## SrLaTcN4 [P21/m]
r²SCAN results
valence-band separation Ev1 − Ev2: 0.00 eV

## Tl2MnTi2S6 [C2/m, #12]
r²SCAN results
magnetic moment per atom: 0.45 μ_B/atom

## Sc2ZnAl3 [R-3m]
r²SCAN results
stiffness matrix element C11: 192 GPa
stiffness matrix element C12: 41.9 GPa
stiffness matrix element C13: 44.9 GPa
stiffness matrix element C33: 196 GPa
stiffness matrix element C44: 71.3 GPa
stiffness matrix element C14: -5.2 GPa

## LaPd2Cu3 [P6/mmm, #191]
r²SCAN results
N(EF): 0.23 per eV per atom